Simulation summary

ScTe$_{3}$, neutral vacancy on the Te sublattice (6-fold site) in a sheet, scandium-rich, 32 atoms/cell; r²SCAN (remark: doubtful); E$_{form}$ -0.97 eV
orthorhombic NbReS$_{2}$Te$_{2}$ (space group #44); r²SCAN; near-Fermi-level density of states (DOS, window half-width ≈ 0.4 eV) 0.508 states/eV per atom
triclinic Cd$_{3}$HgMg$_{2}$O$_{6}$ (space group #1); r²SCAN; effective mass of electrons 0.20 m_0
BaTiO3 (space group C2/c), (001) surface, 5.9 Å film; HISS; valence band maximum below the vacuum level 7.06 eV
monoclinic NiCu$_{2}$Sn$_{4}$ (space group #12); LDA; near-Fermi-level density of states (DOS, window half-width ≈ 0.2 eV) 0.354 states/eV per atom
Pb2TiNbO6 (space group P4/mmm); HSE; near-Fermi-level density of states (DOS, window half-width ≈ 0.4 eV) 0.212 states/eV per atom
monoclinic BiMnSe$_{3}$ (space group #11), (010) facet, slab thickness = 5.5 Å; r²SCAN; near-Fermi-level density of states (DOS, window half-width ≈ 0.2 eV) 0.222 states/eV per atom; spin polarization near the Fermi level 81.66 %; largest atomic spin magnetic moment 3.665 μ_B
orthorhombic La$_{3}$Y$_{2}$Au$_{3}$ (space group #71), (010) facet, slab thickness = 8.0 Å; optPBE-vdW; workfunction 3.38 eV